Computed values

When ordered Mg₀.₅Zn₀.₅O [R-3m, No. 166] is calculated with DFT-PBEsol, the CBM effective mass is 0.27 m_0.